Crystal, Symmetry, Theory, Result
Mg1 Ni4 O12 Tl4, No. 1, r2SCAN+U, nearest-neighbour Ni–O distance 1.85 Å; nearest-neighbour Mg–O distance 1.95 Å; nearest-neighbour Tl–O distance 2.13 Å
C4H10CdN6OS2, No. 13, r2SCAN+rVV10, nearest-neighbour O–H distance 0.98 Å; nearest-neighbour N–H distance 1.01 Å; nearest-neighbour C–N distance 1.16 Å; nearest-neighbour C–S distance 1.73 Å; nearest-neighbour Cd–C distance 2.22 Å
Co3 Fe2, No. 12, DFT (r2SCAN), nearest-neighbour Fe–Co distance 2.42 Å; dNN(Co–Co) 2.45 Å
CaGaBi2, P4/nmm, r2SCAN+rVV10, nearest-neighbour Ga–Bi distance 2.94 Å; dNN(Bi–Bi) 3.36 Å; nearest-neighbour Ca–Bi distance 3.38 Å
Ga1 Ni1 Rh1 V1, No. 216, DFT (r2SCAN), nearest-neighbour Ni–Ga distance 2.56 Å; nearest-neighbour V–Ni distance 2.56 Å; nearest-neighbour V–Rh distance 2.56 Å
Gd1 Ir2 U1, No. 11, DFT (r2SCAN), nearest-neighbour U–Ir distance 2.73 Å; nearest-neighbour Gd–Ir distance 2.95 Å
Ba2 H18 Mg7, No. 2, DFT (r2SCAN), nearest-neighbour Mg–H distance 1.86 Å; nearest-neighbour Ba–H distance 2.67 Å
Bi3 In4 Mg2, No. 2, r2SCAN+rVV10, nearest-neighbour Mg–Bi distance 3.01 Å; dNN(In–In) 3.06 Å; nearest-neighbour In–Bi distance 3.11 Å
Pd3 Rh1 Te8, No. 12, r2SCAN+rVV10, nearest-neighbour Rh–Te distance 2.65 Å; nearest-neighbour Pd–Te distance 2.69 Å
Al1 Ba1 Rb1 Te3, No. 63, r2SCAN+rVV10, nearest-neighbour Al–Te distance 2.58 Å; nearest-neighbour Ba–Te distance 3.45 Å; nearest-neighbour Rb–Te distance 3.67 Å
B14 Ba4 O31 Pb2 Zn4, No. 1, DFT (r2SCAN), nearest-neighbour B–O distance 1.35 Å; nearest-neighbour Zn–O distance 1.92 Å; nearest-neighbour Pb–O distance 2.23 Å; nearest-neighbour Ba–O distance 2.72 Å
In2 K2 O6 Pt1, No. 12, DFT (r2SCAN), nearest-neighbour Pt–O distance 2.04 Å; nearest-neighbour In–O distance 2.19 Å; nearest-neighbour K–O distance 2.69 Å
Sn1 Te3 Tl2, No. 62, r2SCAN+rVV10, nearest-neighbour Sn–Te distance 2.75 Å; nearest-neighbour Tl–Te distance 3.34 Å
Al5 V2, No. 127, DFT (r2SCAN), nearest-neighbour V–Al distance 2.67 Å; dNN(Al–Al) 2.73 Å
Ge2 La8 Ru1, No. 12, DFT (r2SCAN), nearest-neighbour La–Ru distance 2.86 Å; nearest-neighbour La–Ge distance 3.15 Å
BaPd2Si2, Cmcm, DFT (r2SCAN), nearest-neighbour Pd–Si distance 2.40 Å; nearest-neighbour Ba–Si distance 3.40 Å
Fe1 O6 Pa1 V2, No. 1, r2SCAN+U, nearest-neighbour V–O distance 1.97 Å; nearest-neighbour Fe–O distance 2.04 Å; nearest-neighbour Pa–O distance 2.13 Å
HfNbCAs, P-3m1, DFT (r2SCAN), nearest-neighbour Nb–C distance 2.25 Å; nearest-neighbour Hf–C distance 2.31 Å; nearest-neighbour Nb–As distance 2.66 Å
Na2 O6 Pb1 Rh2, No. 12, DFT (r2SCAN), nearest-neighbour Rh–O distance 2.03 Å; nearest-neighbour Pb–O distance 2.20 Å; nearest-neighbour Na–O distance 2.32 Å
CoPt14Zn, Amm2, DFT (r2SCAN), nearest-neighbour Co–Pt distance 2.70 Å; nearest-neighbour Pt–Zn distance 2.70 Å; dNN(Pt–Pt) 2.73 Å
ordered SrIn0.5Ga1.5, No. 8, DFT (r2SCAN), dNN(Ga–Ga) 2.66 Å; nearest-neighbour In–Ga distance 2.84 Å; nearest-neighbour Sr–Ga distance 3.22 Å; nearest-neighbour Sr–In distance 3.26 Å
Cu1 Pd2 W1, No. 160, DFT (r2SCAN), nearest-neighbour Pd–Cu distance 2.65 Å; nearest-neighbour W–Pd distance 2.72 Å
Hf2Ni2Cu, Immm, DFT (r2SCAN), dNN(Ni–Ni) 2.34 Å; nearest-neighbour Ni–Cu distance 2.41 Å; nearest-neighbour Hf–Ni distance 2.61 Å
Cu1 Pd1 Zr2, No. 38, DFT (r2SCAN), nearest-neighbour Pd–Cu distance 2.69 Å; nearest-neighbour Zr–Cu distance 2.78 Å; nearest-neighbour Zr–Pd distance 2.79 Å